Relaxed structures from a DFT study of Si on Al's site at the As core of the 90° Shockley partial in AlAs (F-43m)

They can include metastable forms and reference structures, such as a clean host or a free molecule. Learned potentials proposed many of the starting structures, and made any amorphous part.

The defect in the dipole's cell (Al287As288Si, charge -1), relaxed in r2SCAN:
576
Lattice="19.6482 -19.728 0.0167 22.0094 19.728 -0.0284 0 0 16.0645" pbc="T T T"
As 10.987 -10.3 0.011
Al 20.297 -9.457 0.004
As 20.341 -6.995 0.008
As 27.231 -6.998 0.007
Al 22.662 -6.16 0.006
Al 29.541 -6.218 0.019
Al 8.617 -6.129 0.011
As 29.603 -3.768 0.032
As 8.525 -3.671 0.013
As 22.789 -3.7 0.009
Al 3.821 -2.859 0.001
Al 18.216 -2.878 0.004
Al 25.11 -2.858 0.003
As 18.579 -0.434 -0.002
As 25.412 -0.404 0.005
Al 1.107 0.424 -0.001
Al 7.935 0.407 0.035
As 21.188 2.872 0.002
As 28.158 2.875 0.019
Al 23.516 3.714 0.005
Al 16.686 3.752 0.001
As 30.622 6.119 0.03
As 16.754 6.193 0.005
As 23.631 6.175 0.001
Al 32.972 6.926 -0.014
Al 19.051 6.999 -0.001
Al 25.959 6.998 0.007
As 19.07 9.45 -0.003
As 25.998 9.462 -0.004
Al 14.458 10.22 0.019
Al 21.368 10.283 -0.01
Al 28.326 10.284 0.003
As 21.329 12.744 -0.021
As 28.303 12.749 -0.014
Al 16.725 13.468 -0.008
Al 23.635 13.57 -0.021
Al 31.909 -3.01 0.132
As 3.443 -0.412 0.063
Al 30.553 3.636 0.067
As 14.433 12.663 0.052
Al 13.978 0.612 0.253
As 32.257 -0.585 0.388
Al 11.651 0.606 1.365
As 34.764 -0.533 1.745
Al 12.197 -6.07 1.949
As 12.264 -3.584 1.858
As 10.965 2.933 1.921
As 16.982 -16.839 2.008
Al 19.296 -16.011 2.011
As 19.171 -13.556 2.01
As 26.067 -13.518 1.99
Al 14.467 -12.785 2.011
Al 21.484 -12.734 2.011
As 14.472 -10.298 2.007
As 21.452 -10.276 2.011
As 28.344 -10.265 1.998
Al 16.809 -9.46 2.014
Al 30.662 -9.508 2.008
Al 9.831 -9.415 2.022
Al 23.76 -9.444 2.013
As 30.66 -7.074 2.013
As 16.857 -6.989 2.02
As 23.792 -6.989 2.014
As 9.847 -6.917 2.015
Al 19.196 -6.167 2.018
Al 26.103 -6.178 2.011
As 5.038 -3.665 2.017
As 19.33 -3.704 2.027
As 26.194 -3.719 2.011
Al 35.173 -2.975 1.977
Al 21.67 -2.864 2.018
Al 28.501 -2.923 2.017
Al 14.708 -2.824 1.988
As 28.775 -0.465 1.97
As 21.97 -0.41 2.026
Al 4.65 0.429 2.047
Al 17.546 0.401 2.04
Al 24.298 0.443 2.007
Al 39.35 0.448 1.989
As 4.228 2.875 1.995
As 17.765 2.862 2.01
As 24.661 2.89 2.021
Al 34.175 3.515 2.006
Al 20.066 3.7 2.016
Al 27.022 3.707 2.035
Al 6.491 3.762 1.961
Al 13.232 3.795 1.972
As 34.147 6.031 1.977
As 13.293 6.232 2.004
As 20.177 6.159 2.009
As 27.123 6.174 2.021
Al 8.717 7.022 1.958
Al 15.604 6.983 2.011
Al 22.485 7.001 2.01
Al 29.474 6.968 2.043
As 15.616 9.426 2.02
As 22.523 9.463 2.001
As 29.511 9.454 2.013
Al 17.913 10.244 2.008
Al 24.839 10.296 2.003
As 17.881 12.695 2.004
As 24.815 12.761 1.991
Al 20.164 13.547 1.988
Al 27.136 13.598 1.995
As 20.055 16.009 1.972
Al 22.34 16.849 1.971
As 22.009 19.305 1.968
Al 32.948 -6.263 2.091
Al 7.365 -2.791 2.054
As 15.269 -0.427 2.067
As 31.738 2.752 2.094
As 32.911 -3.816 2.188
As 7.029 -0.341 2.175
Al 31.07 0.352 2.317
As 11.795 -0.391 3.68
Al 35.855 0.423 3.822
Al 11.207 -2.765 3.928
As 38.204 -0.426 3.938
As 20.444 -16.849 4.019
Al 22.746 -16.02 4.024
As 15.681 -13.561 4.017
As 22.63 -13.564 4.019
Al 18.008 -12.738 4.019
Al 24.929 -12.736 4.014
As 10.994 -10.295 4.021
As 17.983 -10.277 4.019
As 24.888 -10.285 4.017
Al 20.306 -9.453 4.02
Al 27.193 -9.486 4.01
Al 13.317 -9.413 4.007
As 20.349 -6.993 4.022
As 27.192 -7.048 4.019
As 13.341 -6.921 3.99
Al 29.509 -6.329 4.02
Al 22.666 -6.159 4.021
Al 15.701 -6.131 4.027
Al 8.691 -6.012 4.027
As 29.498 -3.912 4.005
As 36.301 -3.761 4.001
As 15.806 -3.663 4.041
As 22.793 -3.7 4.024
As 8.72 -3.493 4.034
Al 3.804 -2.868 4.016
Al 18.19 -2.859 4.035
Al 25.112 -2.871 4.02
As 3.455 -0.416 4.011
As 25.394 -0.414 4.014
Al 1.136 0.427 3.992
Al 14.093 0.389 4.043
Al 27.705 0.416 3.952
As 28.202 2.847 4.041
As 14.32 2.862 3.967
As 21.196 2.876 4.028
As 35.47 2.854 3.99
As 7.562 3.018 3.997
Al 16.619 3.679 4.009
Al 23.52 3.721 4.028
Al 37.798 3.709 3.981
Al 9.864 3.79 3.95
As 16.722 6.137 4.015
As 9.857 6.236 3.961
As 23.64 6.185 4.02
Al 32.99 6.934 3.996
Al 12.156 7.021 4.008
Al 19.025 6.965 4.015
Al 25.968 7.017 4.023
As 19.059 9.421 4.01
As 12.153 9.458 4.016
As 26.02 9.488 4.011
Al 14.468 10.215 4.028
Al 21.357 10.269 4.008
Al 28.353 10.329 4.012
As 21.324 12.73 3.996
As 28.363 12.815 4
Al 16.729 13.508 4.006
Al 23.628 13.562 3.996
As 23.511 16.02 3.983
Al 18.904 16.845 3.974
As 18.562 -0.416 4.099
Al 20.896 0.422 4.064
Al 30.624 3.605 4.108
As 30.645 6.097 4.058
As 14.456 12.651 4.053
Al 31.719 -3.039 4.203
Al 8.047 0.619 4.268
As 31.211 -0.622 4.697
Al 10.368 0.605 5.386
As 28.934 -0.6 5.81
As 34.873 -0.478 5.829
As 10.976 2.94 5.938
As 16.963 -16.848 6.02
Al 19.281 -16.021 6.028
As 19.169 -13.561 6.03
As 26.062 -13.519 6.039
Al 14.512 -12.725 6.026
Al 21.483 -12.739 6.03
As 14.495 -10.254 6.015
As 21.45 -10.28 6.03
As 28.341 -10.269 6.021
Al 30.652 -9.493 6.044
Al 9.834 -9.413 6.03
Al 16.83 -9.441 6.027
Al 23.757 -9.45 6.024
As 16.876 -6.979 6.023
As 23.787 -6.996 6.031
As 9.847 -6.917 6.031
Al 19.213 -6.16 6.031
Al 26.099 -6.199 6.031
Al 12.195 -6.068 6.02
As 5.014 -3.694 6.019
As 19.352 -3.703 6.031
As 26.18 -3.747 6.032
As 12.254 -3.579 6.023
Al 28.496 -3.02 6.01
Al 21.693 -2.863 6.039
Al 35.147 -2.943 5.992
Al 7.329 -2.809 6.027
Al 24.371 0.442 6.046
Al 39.351 0.43 5.951
As 4.215 2.88 6.025
As 17.737 2.861 6.026
As 24.675 2.894 6.034
Al 13.263 3.729 5.983
Al 20.05 3.693 6.029
Al 27.032 3.708 6.028
Al 34.278 3.688 6.03
Al 6.488 3.76 6.031
As 13.287 6.182 6.004
As 20.168 6.155 6.025
As 27.129 6.175 6.028
As 34.198 6.155 6.01
Al 8.716 7.014 5.982
Al 15.593 6.965 6.021
Al 22.478 6.995 6.024
Al 29.475 6.985 6.042
As 15.614 9.41 6.029
As 22.517 9.457 6.017
As 29.511 9.467 6.021
Al 17.911 10.235 6.013
Al 24.833 10.287 6.017
As 17.887 12.685 5.999
As 24.804 12.748 6.006
Al 20.168 13.549 6.002
Al 27.124 13.579 6.002
As 20.062 16.01 5.982
Al 22.345 16.858 5.991
As 22.043 19.318 5.976
As 30.648 -7.056 6.051
Al 32.956 -6.301 6.076
As 32.93 -3.866 6.124
Al 14.669 -2.8 6.069
As 6.755 -0.408 6.101
As 22.047 -0.415 6.051
Al 4.481 0.419 6.061
Al 17.374 0.413 6.092
As 31.948 2.825 6.124
As 14.988 -0.353 6.194
Al 32.648 0.44 6.356
As 10.221 -0.407 7.685
Al 35.985 0.387 7.828
Al 10.843 -2.789 7.937
As 20.43 -16.85 8.043
Al 22.73 -16.019 8.046
As 15.679 -13.562 8.037
As 22.632 -13.556 8.041
Al 18.005 -12.735 8.04
Al 24.923 -12.692 8.033
As 10.994 -10.27 8.046
As 17.984 -10.27 8.039
As 24.902 -10.242 8.036
Al 13.328 -9.431 8.029
Al 20.308 -9.447 8.04
Al 27.214 -9.441 8.029
As 13.374 -6.957 8.008
As 20.355 -6.984 8.043
As 27.241 -6.987 8.041
Al 15.726 -6.15 8.035
Al 22.677 -6.152 8.044
Al 8.618 -6.13 8.045
As 36.306 -3.811 7.973
As 8.523 -3.672 8.048
As 15.862 -3.694 8.033
As 22.821 -3.689 8.047
Al 3.821 -2.859 8.039
Al 18.225 -2.871 8.044
Al 25.152 -2.854 8.047
As 18.593 -0.428 8.041
As 25.603 -0.409 7.988
As 38.29 -0.438 7.961
Al 20.918 0.421 8.042
Al 28.003 0.422 7.988
As 35.471 2.82 8.02
As 7.626 2.882 8.012
As 21.192 2.875 8.037
As 28.246 2.871 8.009
As 14.397 3.013 8.018
Al 23.52 3.716 8.036
Al 37.79 3.701 8.012
Al 9.881 3.772 7.954
Al 16.682 3.756 8.035
As 30.65 6.127 8.043
As 9.851 6.216 7.986
As 16.751 6.197 8.035
As 23.632 6.177 8.034
Al 12.157 6.991 8.014
Al 19.046 7.003 8.032
Al 25.962 6.996 8.035
Al 32.991 6.966 8.024
As 12.151 9.432 8.027
As 19.067 9.454 8.028
As 25.999 9.461 8.027
Al 14.464 10.199 8.038
Al 21.366 10.286 8.025
Al 28.327 10.287 8.029
As 21.328 12.744 8.016
As 28.302 12.752 8.017
Al 16.733 13.473 8.001
Al 23.634 13.573 8.015
As 23.521 16.031 8.005
Al 18.901 16.826 7.988
Al 29.553 -6.197 8.058
As 29.624 -3.732 8.056
As 3.447 -0.412 8.106
Al 1.111 0.422 8.055
Al 7.93 0.407 8.072
Al 30.642 3.642 8.089
As 14.45 12.634 8.058
Al 31.956 -3.027 8.19
Al 13.973 0.614 8.287
As 32.547 -0.623 8.599
Al 11.647 0.606 9.398
As 34.825 -0.645 9.709
As 12.264 -3.582 9.892
As 16.96 -16.853 10.045
As 19.169 -13.56 10.048
As 26.065 -13.516 10.025
Al 14.471 -12.771 10.045
Al 21.482 -12.732 10.047
As 14.479 -10.286 10.043
As 21.458 -10.272 10.046
As 28.337 -10.263 10.035
Al 16.815 -9.452 10.049
Al 30.648 -9.499 10.049
Al 23.767 -9.434 10.048
As 23.811 -6.976 10.05
Al 12.198 -6.068 9.985
Al 35.172 -3.074 9.994
Al 14.708 -2.822 10.022
As 22.061 -0.407 10.043
Al 24.431 0.426 10.016
Al 39.3 0.42 10.012
As 4.227 2.875 10.031
As 10.964 2.933 9.955
As 17.764 2.868 10.042
As 24.689 2.883 10.031
Al 34.169 3.565 10.031
Al 20.065 3.706 10.046
Al 27.051 3.688 10.035
Al 6.489 3.763 9.996
Al 13.231 3.795 10.005
As 34.15 6.07 10.023
As 13.293 6.231 10.038
As 20.175 6.166 10.041
As 27.136 6.16 10.034
Al 8.713 7.024 9.993
Al 15.603 6.983 10.044
Al 22.484 7.003 10.041
As 22.521 9.466 10.036
As 29.513 9.462 10.036
Al 17.908 10.25 10.037
Al 24.838 10.296 10.034
As 17.872 12.701 10.029
As 24.812 12.76 10.027
Al 20.157 13.549 10.023
Al 27.134 13.597 10.03
As 20.044 16.006 10.007
Al 22.326 16.853 10.009
As 21.982 19.307 10.018
Al 19.275 -16.018 10.051
Al 9.835 -9.412 10.063
As 30.641 -7.063 10.062
As 16.867 -6.981 10.055
As 9.848 -6.915 10.052
Al 32.956 -6.348 10.102
Al 19.207 -6.159 10.053
Al 26.124 -6.154 10.05
As 5.035 -3.666 10.056
As 19.352 -3.696 10.06
As 26.248 -3.694 10.055
Al 21.699 -2.856 10.053
Al 28.567 -2.884 10.078
Al 7.362 -2.792 10.09
As 15.268 -0.424 10.099
As 28.95 -0.434 10.062
Al 4.643 0.428 10.092
Al 17.544 0.407 10.071
As 31.747 2.812 10.133
Al 29.48 6.979 10.052
As 15.614 9.424 10.052
As 32.938 -3.941 10.186
As 7.025 -0.342 10.213
Al 31.264 0.387 10.394
As 11.795 -0.392 11.712
As 38.063 -0.435 11.943
As 15.654 -13.6 12.049
Al 24.933 -12.722 12.049
Al 13.315 -9.419 12.045
Al 27.207 -9.449 12.047
As 13.342 -6.925 12.025
Al 11.206 -2.765 11.961
Al 35.599 0.306 11.97
Al 1.106 0.421 12.036
As 35.399 2.774 12.018
As 14.321 2.863 11.999
As 21.204 2.875 12.048
As 7.564 3.017 12.029
Al 16.62 3.684 12.042
Al 23.533 3.713 12.043
Al 37.738 3.658 12.012
Al 9.864 3.79 11.983
As 9.856 6.235 11.993
As 23.646 6.178 12.042
Al 32.987 6.923 12.048
Al 12.154 7.02 12.04
Al 19.023 6.971 12.047
Al 25.976 7.007 12.041
As 19.054 9.428 12.043
As 12.15 9.455 12.046
As 26.022 9.48 12.037
Al 21.353 10.273 12.042
Al 28.354 10.324 12.042
As 21.315 12.734 12.034
As 28.364 12.812 12.031
Al 16.72 13.495 12.042
Al 23.62 13.563 12.031
As 23.499 16.021 12.02
Al 18.873 16.854 12
As 20.444 -16.85 12.051
Al 22.745 -16.016 12.057
As 22.634 -13.557 12.054
Al 17.984 -12.757 12.052
As 10.996 -10.302 12.065
As 17.977 -10.291 12.052
As 24.903 -10.265 12.052
Al 20.302 -9.457 12.053
As 20.357 -6.995 12.054
As 27.229 -6.999 12.059
Al 22.677 -6.152 12.056
Al 29.538 -6.217 12.072
Al 15.701 -6.132 12.06
Al 8.69 -6.013 12.062
As 29.601 -3.774 12.085
As 36.285 -3.784 12.05
As 15.809 -3.664 12.071
As 22.824 -3.692 12.057
As 8.72 -3.495 12.068
Al 3.794 -2.869 12.053
Al 18.194 -2.858 12.059
Al 25.151 -2.853 12.064
As 3.434 -0.417 12.053
As 18.578 -0.414 12.115
As 25.496 -0.403 12.058
Al 14.091 0.39 12.074
Al 20.92 0.42 12.064
Al 27.844 0.425 12.077
As 28.184 2.875 12.069
Al 30.568 3.668 12.127
As 16.721 6.143 12.051
As 30.629 6.141 12.079
Al 14.468 10.202 12.068
As 14.452 12.63 12.095
Al 31.885 -2.953 12.172
As 32.357 -0.584 12.304
Al 8.049 0.618 12.302
Al 10.371 0.606 13.417
Al 39.253 0.412 13.938
As 16.954 -16.861 14.035
As 14.473 -10.304 14.047
As 5.014 -3.698 14.049
Al 24.348 0.439 14.047
As 10.978 2.94 13.97
Al 34.154 3.497 14.045
Al 13.266 3.728 14.015
As 13.289 6.181 14.034
Al 8.717 7.018 14.012
As 22.519 9.453 14.046
Al 24.835 10.281 14.045
As 17.876 12.688 14.044
As 24.804 12.743 14.035
Al 20.154 13.558 14.04
Al 27.124 13.574 14.034
As 20.035 16.025 14.019
Al 22.324 16.86 14.025
As 21.973 19.317 14.016
Al 19.275 -16.027 14.052
As 19.161 -13.568 14.06
As 26.064 -13.516 14.069
Al 14.461 -12.791 14.055
Al 21.478 -12.738 14.061
As 21.453 -10.277 14.062
As 28.342 -10.265 14.051
Al 16.809 -9.468 14.057
Al 30.65 -9.486 14.068
Al 9.832 -9.417 14.067
Al 23.762 -9.436 14.056
As 16.865 -7 14.053
As 23.804 -6.978 14.064
As 30.65 -7.05 14.079
As 9.846 -6.921 14.065
Al 32.955 -6.289 14.114
Al 19.203 -6.172 14.058
Al 26.118 -6.156 14.066
Al 12.194 -6.071 14.052
As 19.344 -3.712 14.056
As 26.238 -3.697 14.078
As 12.254 -3.581 14.054
Al 21.685 -2.869 14.058
Al 28.556 -2.877 14.087
Al 35.169 -2.945 14.07
Al 7.329 -2.809 14.058
Al 14.669 -2.801 14.097
As 34.787 -0.516 14.121
As 6.755 -0.409 14.132
As 22.029 -0.42 14.062
As 28.929 -0.434 14.11
Al 4.482 0.419 14.089
Al 17.378 0.412 14.109
As 31.734 2.777 14.141
As 4.219 2.88 14.053
As 17.741 2.86 14.054
As 24.663 2.891 14.061
Al 20.057 3.69 14.052
Al 27.013 3.718 14.068
Al 6.49 3.763 14.061
As 34.151 6.021 14.057
As 20.171 6.154 14.053
As 27.121 6.182 14.061
Al 15.593 6.969 14.061
Al 22.483 6.99 14.05
Al 29.465 6.99 14.08
As 15.611 9.415 14.077
As 29.507 9.469 14.058
Al 17.908 10.238 14.052
As 32.941 -3.87 14.163
As 14.991 -0.353 14.221
Al 31.333 0.317 14.27
As 10.226 -0.407 15.715
As 13.368 -6.972 16.037
Al 10.844 -2.789 15.967
As 38.235 -0.408 16.033
Si 35.945 0.321 15.975
Al 27.739 0.434 16.035
As 35.489 2.717 16.048
As 7.628 2.882 16.042
As 14.401 3.012 16.05
Al 37.802 3.671 16.031
Al 9.882 3.773 15.984
As 9.853 6.217 16.015
Al 12.16 6.99 16.042
As 12.155 9.43 16.049
As 23.521 16.03 16.028
Al 18.873 16.817 16.037
As 20.433 -16.85 16.064
Al 22.733 -16.018 16.072
As 15.659 -13.594 16.065
As 22.632 -13.557 16.069
Al 17.99 -12.752 16.068
Al 24.922 -12.694 16.063
As 17.971 -10.287 16.069
As 24.898 -10.246 16.066
Al 13.318 -9.451 16.056
Al 27.21 -9.448 16.059
Al 15.718 -6.161 16.063
As 36.291 -3.819 16.054
As 15.855 -3.702 16.061
Al 20.897 0.419 16.056
